Calculated properties

Compound  Symmetry  Case  Method  Remark  E_form [eV]
RhIn2S4  Imma, #74  neutral native In interstitial, 28-site supercell, all Δμ = 0 relative to the elemental phases  MS-B86bl  doubtful: it includes the strain energy of another functional's geometry  1.1
RbK4CuSb2  R-3m, #166  neutral interstitial O atom, 32-site supercell, all Δμ = 0 relative to the elemental phases  PBEsol  -  -2.3
CuMnSeTe  Cm, #8  neutral Cu-on-Mn antisite defect, 32-site supercell, all Δμ = 0 relative to the elemental phases  SOGGA  doubtful: it includes the strain energy of another functional's geometry  0.2
Ta13Cr3  Amm2, #38  neutral missing Ta atom (site 3 of 7), 32-atom supercell, Ta-rich conditions  HSE06  doubtful: it includes the strain energy of another functional's geometry  3.5
VMo6  R-3m, #166  neutral missing Mo atom (next to 5 Mo and 3 V), 28-atom supercell, Mo-rich conditions  r2SCAN  doubtful  3.8
MgCd2ZnSe4  P-42m  neutral Se vacancy, 32-atom cell, from the pure elements  mBEEF  doubtful: it includes the strain energy of another functional's geometry  3.0
MgB2F8  C2/m, #12  neutral missing B atom, 33-site supercell, all Δμ = 0 relative to the elemental phases  optPBE-vdW  doubtful: it includes the strain energy of another functional's geometry  13.3
NbCo4Ni  F-43m, #216  neutral Nb-on-Co antisite defect, 24-site supercell, all Δμ = 0 relative to the elemental phases  HSE06  doubtful: it includes the strain energy of another functional's geometry  0.8
Ag2CuPO4  P1  neutral Cu vacancy, 32-atom cell, from the pure elements  PBEsol  doubtful: the cell isn't fully relaxed  0.6
NbVB  I4/mmm, #139  neutral missing Nb atom, 30-site supercell, all Δμ = 0 relative to the elemental phases  vdW-DF3-opt1  doubtful: it includes the strain energy of another functional's geometry  5.8
Ga4Al3P2As5  Cm, #8  neutral missing As atom (site 5 of 5), 42-site supercell, all Δμ = 0 relative to the elemental phases  PBEsol  -  3.7
Sr2FeAlO6  P4/mmm, #123  neutral missing Al atom, 40-site supercell, all Δμ = 0 relative to the elemental phases  r2SCAN  doubtful: it includes the strain energy of another functional's geometry  13.2
Au12AgZn3  P4/mmm, #123  neutral native Ag interstitial, 32-site supercell, all Δμ = 0 relative to the elemental phases  r2SCAN  -  2.1
Nb3Cr  Fm-3m  neutral Nb vacancy (next to 4 Cr and 4 Nb), 32-atom cell, Nb-rich  TM  -  3.3
Cd5Zn3S6Te2  R3m, #160  neutral missing S atom (site 5 of 6), 48-site supercell, all Δμ = 0 relative to the elemental phases  MACE-MPA-0 (machine-learned potential)  -  2.3
BaAgGa3  I4mm, #107  neutral Ga-on-Ag antisite defect, 25-site supercell, all Δμ = 0 relative to the elemental phases  r²SCAN+D4+SOC  -  -0.6
NaMg2AlS4  I-42m  neutral Mg-on-Na antisite, 64-atom cell, from the pure elements  r2SCAN  doubtful  2.0
LaAgSeTe  P21/c  neutral Se-on-Te antisite, 32-atom cell, from the pure elements  r²SCAN+D4  -  -0.3
SiSbSe3  -  neutral Se vacancy in a sheet, 30-atom cell, from the pure elements  PBEsol  -  1.8
La6Rh2CoPt  R3  neutral Rh vacancy (next to 1 Co and 6 La), 30-atom cell, from the pure elements  r2SCAN  -  1.6
Ga3PSb2  R3  neutral Ga-on-Sb antisite (site 2 of 2), 24-atom cell, from the pure elements  HSE06  doubtful: it includes the strain energy of another functional's geometry  1.8
ScHf4N5  R-3m, #166  neutral missing N atom (site 3 of 3), 30-site supercell, all Δμ = 0 relative to the elemental phases  HSE06  doubtful: it includes the strain energy of another functional's geometry  3.9
SrCa4S5  C2/m, #12  neutral interstitial Li atom, 30-site supercell, all Δμ = 0 relative to the elemental phases  MACE-MPA-0 (machine-learned potential)  -  0.5
TiAgAl2  I-4m2, #119  neutral Ag-on-Al antisite defect (site 1 of 2), 36-site supercell, all Δμ = 0 relative to the elemental phases  r²SCAN+SOC  -  1.1
In5Ga3Te2Se6  P3m1  neutral In-on-Se antisite (site 5 of 6), 48-atom cell, from the pure elements  r²SCAN+D3(BJ)  -  2.5
Ba2Sr7  P-31m, #162  neutral Ba-on-Sr antisite defect (next to 6 Ba and 6 Sr), 27-atom supercell, Ba-rich conditions  PBEsol+D3  doubtful: it includes the strain energy of another functional's geometry  0.2
Cd4SSe3  Pm, #6  neutral native S interstitial, 32-site supercell, all Δμ = 0 relative to the elemental phases  r²SCAN+D3(BJ)  -  1.3
La2Pd3Ga4Sn  P-4m2, #115  neutral interstitial H atom, 30-site supercell, all Δμ = 0 relative to the elemental phases  PET-OMat-S (machine-learned potential)  -  0.0
Sr2Mg4SnGe3  P-4m2, #115  neutral missing Mg atom (site 2 of 3), 30-site supercell, all Δμ = 0 relative to the elemental phases  PBEsol  -  2.1
NbRhCo4  F-43m, #216  neutral Nb-on-Co antisite defect, 24-site supercell, all Δμ = 0 relative to the elemental phases  PET-OMat-S (machine-learned potential)  -  0.8
Mg6Ag2Ga  P-3m1  neutral Ag-on-Mg antisite (next to 4 Ag, 3 Ga and 7 Mg), 36-atom cell, from the pure elements  HSE06  doubtful: it includes the strain energy of another functional's geometry  0.2
Zn4S2SeTe  P3m1  neutral Se-on-S antisite (site 2 of 4), 48-atom cell, from the pure elements  PBEsol  -  0.2